PBEsol ΔSCF on r2SCAN+rVV10 geometries predicts that an In atom (bonded to 3 C, and to F of the surface) of intact adsorbed InMe3 on amorphous Al2O3 with 7.2 F per nm² (coverage 0.90 per nm²) (remark: its lab check passed, but had no case like this; one small patch, and a learned potential made the glass; the surface is metastable, as it has a lower form; its calibration, in a metal, may not carry over; at best metastable, as a reacted form is lower; a bond of the surface opens) has a core-level In 3d5/2 binding energy (from the vacuum level of the adsorbate-free surface, calibrated to one measured line) of 451.96 eV. RPBE//rev-vdW-DF2 gives the reaction H2* + Br* → HBr* + H* on Si-terminated C49-TiSi2(021) (axes a < c < b) an activation barrier from the separately adsorbed reactants of 1.48 eV. optB88-vdW//rev-vdW-DF2 gives breakdown of CH2C(O)CHNCHO already adsorbed on copper (111) into OCHNCHCO* and CH2* (remark: not checked against measurements) a reaction energy (each species adsorbed separately) of 1.44 eV. harmonic transition-state theory on r2SCAN+rVV10//rev-vdW-DF2 gives the reaction Ti(N(CH3)2)2CpN* → Ti(N(CH3)2)2(Cp)* + N* on N/Ti-terminated TiN(100) (remark: the same calculation in rev-vdW-DF2 missed its lab check on barriers; a much lower path may exist; DFT didn't follow the whole path) a log10 of the forward rate constant in s⁻¹ (200 °C) of -15.4, a log10 of the forward rate constant in s⁻¹ (300 °C) of -10.5, a log10 of the forward rate constant in s⁻¹ (400 °C) of -7.1 and a log10 of the backward rate constant in s⁻¹ (300 °C, per site at unit coverages) of 4.7. CCSD(T)//ωB97X-D3(BJ) gives the gas-phase dissociative ionization e⁻ + Se(NH2)(NEtMe) → Se(NH2)⁺ + NEtMe + 2 e⁻ (remark: not checked against measurements) a thermochemical threshold energy at 0 K of 10.50 eV. DD-RSH-CAM predicts that a Br-for-O substitution in ZnInGaO4 (R3m, No. 160) (at the 3a Wyckoff position with 1 Ga + 3 Zn neighbours, average distance 1.98 Å) (remark: a further charge may be stable; this method missed its lab check) has a highest stable charge of 1 e and a lowest stable charge of 0.00 e. r²SCAN predicts that ordinary In–O bond in the vicinity of the interface of amorphous Al2O3 on amorphous InGaZn4O7 (2.0 Å into the amorphous InGaZn4O7 from interface 2, total charge 0, reaction: In-O + H2 → In-H + H-O) (remark: one path at one site in one model; only H's modes are counted; not checked against measurements) has a zero-point correction to the forward barrier (with hydrogen) of -0.020 eV, a zero-point correction to the forward barrier (with deuterium) of -0.014 eV, a zero-point correction to the reverse barrier (with hydrogen) of -0.108 eV, a zero-point correction to the reverse barrier (with deuterium) of -0.076 eV, a zero-point correction to the reaction energy (with hydrogen) of 0.088 eV and a zero-point correction to the reaction energy (with deuterium) of 0.062 eV. PBEsol predicts that Si at an Al site of the [-111] Σ7 (321) symmetric tilt grain boundary in NiAl with the CsCl structure (one segregated atom for every 0.92 nm² of boundary) (remark: not checked against measurements) has a Rice-Wang change in the work of separation per solute atom (negative if embrittling) (solute at its most stable site on either fracture surface) of 0.10 eV.